DFT results

crystal; symmetry; method; result
Ba3TeS2; Immm; r²SCAN+rVV10; "electron mass (along b) 0.35 m_e; electron mass (along a) 0.49 m_e; electron mass (along c) 0.54 m_e"
Na2HgThS4; P2/m; r2SCAN; "electron mass (along b) 0.29 m_e; electron mass (at 2° from the normal to the bc plane) 0.31 m_e; electron mass (at 2° from c) 0.56 m_e"
monoclinic wolframite-type CuWO4; -; r2SCAN; "electron mass (at 23° from the normal to the bc plane) 1.4 m_e; electron mass (at 23° from c) 7.0 m_e"
Ag1 O8 Pd1 S2; P-1, no. 2; r2SCAN; "electron mass (at 5° from [110]) 6.3 m_e; electron mass (at 19° from [10−1]) 14 m_e; electron mass (at 30° from [1−11]) 31 m_e"
Ba5TaN5; Pbcm; r2SCAN; "electron mass (along b) 0.42 m_e; electron mass (along c) 0.53 m_e; electron mass (along a) 0.64 m_e"
C19H16BrOP; P2_1, no. 4; r²SCAN+rVV10; "electron mass (along [10−1]) 4.4 m_e; electron mass (along b) 9.7 m_e; electron mass (at 29° from the normal to the bc plane) 48 m_e"
O8 V3 Zn2; C2/m, no. 12; r²SCAN+U; "electron mass (at 5° from the normal to the ab plane) 3.1 m_e; electron mass (at 5° from a) 32 m_e; electron mass (along b) 32 m_e"
Cu1 S3 Sc1 Sn1; Cmcm, no. 63; r2SCAN; "electron mass (along a) 0.49 m_e; electron mass (along b) 0.66 m_e; electron mass (along c) 1.0 m_e"